Calculated properties

With r2SCAN+rVV10, we obtain for Rb2Tl2Se3 (#12) a ⟨q_Bader⟩(Rb) of 0.81 e, a ⟨q_Bader⟩(Tl) of 0.54 e and a ⟨q_Bader⟩(Se) of -0.90 e.
Calculations on RhPdP (#62) with r2SCAN yield a Vzz at the Rh nucleus of -0.94 ×10²¹ V/m², a ηQ(Rh) of 0.85, a Vzz at the P nucleus of -3.13 ×10²¹ V/m² and a ηQ(P) of 0.26.
Calculations on Co3InSnS2 (R-3m) with r2SCAN yield an effective mass of conduction electrons within the a–b plane of 3.4 m0 and an electron effective mass along c of 1.2 m0.
Calculations on ScMnCoC2 (I-4m2) with r2SCAN (remark: metallic, and in good metals electrons carry most of the heat) yield a ratio of bulk modulus to shear modulus of 1.75, a longitudinal speed of sound of 7.05 km s⁻¹, a transverse elastic wave velocity vt of 4.01 km s⁻¹, a vm of 4.46 km s⁻¹, a Debye temperature of 610 K and a κph,min of 1.8 W/(m K).
Calculations on NiPdAs (#129) with r2SCAN yield an imaginary part of the interband dielectric function at 3 eV of 13 and an imaginary part of the interband dielectric function at 5 eV of 5.7.
With r2SCAN+rVV10, we obtain for PdGeO4 (#12) an energy above hull (E_hull) of 95 meV per atom, a cohesive energy Ec of 4.43 eV atom⁻¹ and a theoretical density of 6.10 g/cc.
Calculations on AgGa2VO6 (C2/c) with r2SCAN + SOC yield a r2SCAN Eg w/ SOC of 2.45 eV.
Calculations on Y2Pt2Ga3 (C2/m) with r2SCAN yield a CIELAB lightness L* of 77, a CIE a* of 4, a yellowness (b*) of 4 and a colour coordinate C* (CIELAB) of 5.